bilayer of GaSe-type Ga2SSe (Se-Ga-Ga-S from the bottom) on H-MoTe2 in AbA CaaC stacking, site order bottom to top, uppercase = anion, coherently strained layers by HSE06-D3(BJ) on r2SCAN+rVV10 geometries (remark: not checked against measurements; sensitive to the layer spacing, which this method didn't relax) => energy relative to AbA BccB stacking 13.17 meV per unit cell